Calculated properties

Ni4Cs7F15 [P21/c, #14]; r2SCAN+U; formation enthalpy: -2.7 eV per atom
Bi2InSr [P4/mmm, #123]; r2SCAN+rVV10; formation enthalpy: -0.5 eV per atom
τ-Co21Hf2B6; DFT-r2SCAN; formation enthalpy: -0.2 eV per atom
CoCs3I5 [Pnma, #62]; r2SCAN+U+rVV10; formation enthalpy: -1.3 eV per atom
Ga3RuPm2 [P63/mmc, #194]; DFT-r2SCAN; formation enthalpy: -0.7 eV per atom
Na2SO4-III; DFT-r2SCAN; formation enthalpy: -2.0 eV per atom [measured: formation enthalpy -330.9 kcal/mol (III, 298 K)]
GeSe2O6 [P21/c, #14]; DFT-r2SCAN; formation enthalpy: -1.1 eV per atom
pyrite-type RuSe2; r2SCANh; formation enthalpy: -0.6 eV per atom [measured: formation enthalpy -175.3 kJ/mol, or -0.60562 eV/atom (298 K)]
Ru7Co [P-6m2, #187]; DFT-r2SCAN; formation enthalpy: 0.1 eV per atom
Cu4RbSe3 [P4/mmm, #123]; DFT-r2SCAN; formation enthalpy: -0.5 eV per atom
CdBaS2 [Pnma, #62]; r2SCAN+rVV10; formation enthalpy: -1.6 eV per atom
YSbS4 [P-1]; r2SCAN+rVV10; formation enthalpy: -1.0 eV per atom
CaV2O5 [Pmmn]; r2SCAN+U+rVV10; formation enthalpy: -2.8 eV per atom
YBO3 [R-3c, #167]; DFT-HSE06; formation enthalpy: -3.2 eV per atom
IrYSi [Pnma, #62]; DFT-r2SCAN; formation enthalpy: -1.1 eV per atom
Cd2HgTe3 [Cc, #9]; DFT-r2SCAN; formation enthalpy: -0.4 eV per atom
MoCu2O4 [Fddd, #70]; r2SCAN+U; formation enthalpy: -1.3 eV per atom
Nb2NiSr3O9 [P-3m1, #164]; DFT-r2SCAN; formation enthalpy: -3.0 eV per atom
Ga2Cd3S6 [R3, #146]; r2SCAN+rVV10; formation enthalpy: -0.8 eV per atom
L12 IrMn3 [Pm-3m, #221]; DFT-r2SCAN; formation enthalpy: -0.4 eV per atom
VNiF6 [R-3, #148]; r2SCAN+U; formation enthalpy: -2.8 eV per atom
VZrSi [P4/nmm, #129]; DFT-r2SCAN; formation enthalpy: -0.8 eV per atom
KCl5 [Cm, #8]; rev-vdW-DF2; formation enthalpy: -0.8 eV per atom
TiSc3N4 [Cmmm, #65]; DFT-r2SCAN; formation enthalpy: -2.1 eV per atom
In2Si2O7 [C2/m]; DFT-HSE06; formation enthalpy: -2.4 eV per atom
alpha-CdSO4 [Pmn21, #31]; DFT-r2SCAN; formation enthalpy: -1.5 eV per atom [measured: formation enthalpy -935 kJ/mol (298 K)]
ZnMg4O5 [C2/m, #12]; DFT-r2SCAN; formation enthalpy: -2.7 eV per atom
SiSeS [P21/c]; vdW-DF3-opt2; formation enthalpy: -0.5 eV per atom
Ca3Fe2O7 [Cmc21]; DFT-r2SCAN; formation enthalpy: -2.4 eV per atom
Hf7ZrO16 [P1]; DFT-HSE06; formation enthalpy: -3.6 eV per atom
Ca7Ba6H26 [C2/m, #12]; DFT-r2SCAN; formation enthalpy: -0.6 eV per atom
BiAl(BO3)2 [C2]; DFT-r2SCAN; formation enthalpy: -2.5 eV per atom